Simulation summary

r2SCAN gives a Zn atom (bonded to 4 O; 3.54 Å from the defect) at interstitial H (charge +1; as a hydroxyl; nearest metals Zn at 2.3 Å, Ga at 2.4 Å, Ga at 2.9 Å, Zn at 3.0 Å and Ga at 3.1 Å) in Ga-Zn-O in the amorphous phase (Ga:Zn at. ratio 2:1) (remark: not checked against measurements; a learned potential made the glass; includes a lasting rearrangement of the glass; without the cell's charged background, about 0.2 eV higher per unit of positive charge; with the core hole its sign may differ) an initial-state ΔBE(Zn 1s) vs. the Zn mean in the defect-free film of 0.86 eV and an initial-state Zn 1s core-level binding energy shift relative to the same atom in the defect-free structure of 0.02 eV.